AlB7N8 (No. 35)
functional: PBE+D3(BJ)
heat of formation: -1.11 eV atom⁻¹

SnAsGe2 (No. 25)
functional: LDA
heat of formation: 0.14 eV atom⁻¹

Pt5SSe5Te4 (No. 156)
functional: PBE+D3(BJ)
heat of formation: -0.37 eV atom⁻¹

BiNbN2Cl2 (No. 65)
functional: RPBE
heat of formation: -0.23 eV atom⁻¹

CsKHfF6 (No. 156)
functional: r²SCAN
remark: doubtful: it includes the strain energy of another functional's geometry
heat of formation: -3.68 eV atom⁻¹

GaH2F (No. 123)
functional: PW91
heat of formation: -0.74 eV atom⁻¹

PbAl2ZrO6 (No. 44)
functional: r²SCAN
remark: doubtful: it includes the strain energy of another functional's geometry
heat of formation: -2.89 eV atom⁻¹

Ni3Si5Bi (No. 156)
functional: SevenNet-0 (machine-learned potential)
heat of formation: -0.29 eV atom⁻¹

CuPt-ordered Ga2AsSb (R3m)
functional: GGA-PBEsol
heat of formation: -0.18 eV atom⁻¹

niobium monophosphide (No. 225)
functional: rSCAN
remark: doubtful: it includes the strain energy of another functional's geometry
heat of formation: -0.72 eV atom⁻¹

Ca2ZrTiO6 (No. 123)
functional: GGA-PBEsol
remark: doubtful: it includes the strain energy of another functional's geometry
heat of formation: -3.19 eV atom⁻¹

SnLa2TiO6 (No. 148)
functional: r2SCAN+rVV10
remark: doubtful: it includes the strain energy of another functional's geometry
heat of formation: -3.12 eV atom⁻¹

Pb3Ti2ZrO9 (P4/mmm)
functional: revPBE
heat of formation: -2.34 eV atom⁻¹

MnFePd6 (No. 225)
functional: PET-OMat-S (machine-learned potential)
heat of formation: -0.18 eV atom⁻¹

GaSc4N5 (No. 87)
functional: GGA-PBEsol
heat of formation: -1.66 eV atom⁻¹

Ag2CaH2Cl2 (No. 123)
functional: PBE+D3(BJ)
heat of formation: -0.37 eV atom⁻¹

SnGeCO (R3m)
functional: GGA-PBE
heat of formation: 0.09 eV atom⁻¹

marcasite iron ditelluride
functional: LDA
remark: doubtful: it includes the strain energy of another functional's geometry
heat of formation: -0.24 eV atom⁻¹
experiment: formation enthalpy = -17.2 kcal/mol (298 K)

MgZn5S3Se3 (No. 156)
functional: revPBE
remark: doubtful: it includes the strain energy of another functional's geometry
heat of formation: -0.81 eV atom⁻¹

scandium mononitride (No. 225)
functional: LDA
heat of formation: -2.32 eV atom⁻¹
experiment: formation enthalpy = -285 kJ/mol (298 K)

W3Zr2N5 (No. 166)
functional: GGA-PBE
heat of formation: -0.58 eV atom⁻¹

GeSi2 (No. 119)
functional: GGA-PBEsol
heat of formation: 0.02 eV atom⁻¹

MoSi2-type Hf2Cu
functional: GGA-PBE
heat of formation: -0.16 eV atom⁻¹

AlBP2 (No. 12)
functional: PET-OMAD-S (machine-learned potential)
remark: doubtful: it includes the strain energy of another functional's geometry
heat of formation: -0.20 eV atom⁻¹

GdTeF (Pnma)
functional: PBE+U
heat of formation: -2.86 eV atom⁻¹

CsTlTiCl6 (No. 156)
functional: GGA-PBEsol
heat of formation: -1.64 eV atom⁻¹

CsCuF2 (No. 166)
functional: r2SCAN+D3(BJ)
remark: doubtful: it includes the strain energy of another functional's geometry
heat of formation: -1.79 eV atom⁻¹

carbon dioxide (No. 227)
functional: TPSS
heat of formation: -0.21 eV atom⁻¹

ScIn2P2Sb (No. 187)
functional: LDA
heat of formation: -0.02 eV atom⁻¹

spinel cadmium aluminum sulfide
functional: MACE-MPA-0+D3(BJ) (machine-learned potential)
heat of formation: -1.08 eV atom⁻¹

Zr2Ta3N5 (No. 166)
functional: GGA-PBEsol
remark: doubtful: it includes the strain energy of another functional's geometry
heat of formation: -1.40 eV atom⁻¹

CaGa2ZrO6 (R32)
functional: MACE-MPA-0 (machine-learned potential)
heat of formation: -2.53 eV atom⁻¹